HSE06 gives the Ga_La× defect in intermetallic La2PdZn4Ga3 (P-4m2) (supercell of 30 atoms) a mean density of states in a window of roughly ±0.4 eV centred on EF of 0.359 states/eV per atom.

WC gives the V_Al× defect in intermetallic SrMg6Al2 (P4/mmm) (supercell of 72 atoms) a mean density of states in a window of roughly ±0.4 eV centred on EF of 0.449 states/eV per atom.

r2SCAN+SOC gives intermetallic Zr3Ti3Au2 (Pmm2) a mean density of states in a window of roughly ±0.4 eV centred on EF of 0.987 states/eV per atom.

r2SCAN+D3(BJ)-ATM predicts that Nb3Si2 (P4/mbm) has a mean density of states in a window of roughly ±0.4 eV centred on EF of 0.540 states/eV per atom.

r2SCAN+rVV10 gives the Br_Te defect (site 2 of 2) in NbWSe3Te (P3m1) (substitution level 1/6) a mean density of states in a window of roughly ±0.4 eV centred on EF of 0.437 states/eV per atom.

r2SCAN+rVV10 predicts that the Cd_Ag defect in Fe2AgS3 (iron silver sulfide) (Cmce) (substitution level 1/4) has a mean density of states in a window of roughly ±0.4 eV centred on EF of 0.678 states/eV per atom.

HSE06 gives the O_N defect (next to 5 Ti and 1 Zr) in ZrTi2Nb2N5 (zirconium titanium niobium nitride) (I4mm) (substitution level 1/25) a mean density of states in a window of roughly ±0.4 eV centred on EF of 0.315 states/eV per atom.

MS-PBEl gives the Si_Ga defect in intermetallic Mg2Ga2Al3 (C2/m) (substitution level 1/8) a mean density of states in a window of roughly ±0.4 eV centred on EF of 0.293 states/eV per atom.

r2SCAN gives Cl substituting for O in Sr3AlO (Pm-3m) (1 in 8) a mean density of states in a window of roughly ±0.4 eV centred on EF of 0.608 states/eV per atom.

vdW-DF2 predicts that Au5AgSb (gold silver antimonide) (P4/mmm) has a mean density of states in a window of roughly ±0.4 eV centred on EF of 0.348 states/eV per atom.

PBEsol predicts that the V_In× defect in La10In3Sb3 (lanthanum indium antimonide) (P-62m) (supercell of 32 atoms) has a mean density of states in a window of roughly ±0.4 eV centred on EF of 1.185 states/eV per atom.

optB88-vdW predicts that the V_La× defect (site 1 of 2) in La3ZnO6 (lanthanum zinc oxide) (Cmc2_1) (supercell of 40 atoms) has a mean density of states in a window of roughly ±0.4 eV centred on EF of 0.902 states/eV per atom.

r2SCAN+D3(BJ)-ATM predicts that the V_Te× defect (site 3 of 3) in Hf2TiSe3Te3 (P3m1) (supercell of 36 atoms) has a mean density of states in a window of roughly ±0.4 eV centred on EF of 0.350 states/eV per atom.

HSE06 predicts that In4AlN2As3 (Cm) has a mean density of states in a window of roughly ±0.4 eV centred on EF of 0.081 states/eV per atom.

LDA gives intermetallic Au5CuSn6 (P-31m) a mean density of states in a window of roughly ±0.4 eV centred on EF of 0.346 states/eV per atom.

PBEsol predicts that the He_i× defect in Hf4GePN2 (P-6m2) (supercell of 32 atoms) has a mean density of states in a window of roughly ±0.4 eV centred on EF of 0.312 states/eV per atom.

PBEsol gives the Ir_Co defect in Hf2CoGe2 (hafnium cobalt germanide) (Cmmm) (substitution level 1/6) a mean density of states in a window of roughly ±0.4 eV centred on EF of 0.455 states/eV per atom.

OFR2 gives Mg2Sc2Au3Zn (P-4m2) a mean density of states in a window of roughly ±0.4 eV centred on EF of 0.490 states/eV per atom.

r2SCAN+SOC gives intermetallic LaY14Zr (P4/mmm) a mean density of states in a window of roughly ±0.4 eV centred on EF of 1.556 states/eV per atom.

HSEsol predicts that the La_Mg× defect (next to 4 La, 4 Mg and 6 Zn) in intermetallic Mg3La2Zn3 (R3m) (supercell of 32 atoms) has a mean density of states in a window of roughly ±0.4 eV centred on EF of 0.402 states/eV per atom.

r2SCAN+rVV10 gives intermetallic Sc5Co2In4 (Pbam) a mean density of states in a window of roughly ±0.4 eV centred on EF of 0.588 states/eV per atom.

LDA predicts that Sb4AsTe7 (P-3m1) has a mean density of states in a window of roughly ±0.4 eV centred on EF of 0.377 states/eV per atom.

PBEsol predicts that Sn substituting for Fe in Fe3Ge (Pm-3m) (4.17% Sn) has a mean density of states in a window of roughly ±0.4 eV centred on EF of 1.033 states/eV per atom, a spin polarization near the Fermi level of -50.09 %, a net μ_spin per cell of 44.47 Bohr magnetons and a highest spin moment of any atom of 2.266 Bohr magnetons.

LDA gives the V_Y× defect (site 1 of 3) in intermetallic MgY3Ag4 (P4/mmm) (supercell of 32 atoms) a mean density of states in a window of roughly ±0.4 eV centred on EF of 0.744 states/eV per atom.

optPBE-vdW gives the Co_Ir× defect (site 1 of 3) in intermetallic Mo2Ir3Co3 (Pm) (supercell of 32 atoms) a mean density of states in a window of roughly ±0.4 eV centred on EF of 0.884 states/eV per atom, a spin polarization near the Fermi level of 2.58 %, a net μ_spin per cell of 6.461 Bohr magnetons and a highest spin moment of any atom of 0.834 Bohr magnetons.

r2SCAN gives a neutral Mo-on-Ta antisite in Ta2MoN3 (P-6m2) (24-atom cell) a mean density of states in a window of roughly ±0.4 eV centred on EF of 0.362 states/eV per atom.

r2SCAN+rVV10 gives Ca2Cu3AlGe4 (calcium copper aluminum germanide) (P-4m2) a mean density of states in a window of roughly ±0.4 eV centred on EF of 0.270 states/eV per atom.

LDA predicts that the Fe_Pt defect in intermetallic Ca2Pt3Sn (R-3m) (substitution level 1/12) has a mean density of states in a window of roughly ±0.4 eV centred on EF of 0.535 states/eV per atom, a spin polarization near the Fermi level of -15.16 %, a net μ_spin per cell of 2.086 Bohr magnetons and a highest spin moment of any atom of 2.208 Bohr magnetons.

r2SCAN gives the V_K× defect (site 1 of 2) in K3ZrNb2O9 (potassium zirconium niobium oxide) (P-3m1) (supercell of 30 atoms) a mean density of states in a window of roughly ±0.4 eV centred on EF of 0.469 states/eV per atom.

HISS predicts that the Cu_Ni defect in intermetallic HfPdNiAl (P6_3mc) (substitution level 1/8) has a mean density of states in a window of roughly ±0.4 eV centred on EF of 0.364 states/eV per atom.

r2SCAN+SOC predicts that intermetallic La2Au (Pnma) has a mean density of states in a window of roughly ±0.4 eV centred on EF of 0.883 states/eV per atom.

r2SCAN gives a neutral Sn-on-Cu antisite in CoCuSn2 (P-6m2) (32-atom cell) a mean density of states in a window of roughly ±0.4 eV centred on EF of 0.665 states/eV per atom.